{"compound": "amorphous InGaZnO4 (cooled at 270 K/ps)", "system": "O atom (bonded to 1 In and 3 Zn; 3.99 Å from the defect) at an O vacancy holding two H (charge +2; as one H on metal and a hydroxyl; the missing O was bonded to 3 Zn; nearest metals Zn at 1.8 Å, Zn at 2.2 Å, Zn at 2.5 Å, Zn at 3.2 Å and In at 3.7 Å)", "method": "r2SCAN", "remark": "not checked against measurements; a learned potential made the glass; without the cell's charged background, about 0.2 eV higher per unit of positive charge; with the core hole its sign may differ", "initial-state ΔBE(O 1s) vs. the O mean in the defect-free film [eV]": 0.06, "initial-state O 1s core-level shift (CLS) from the same atom's binding energy in the pristine structure [eV]": 0.37}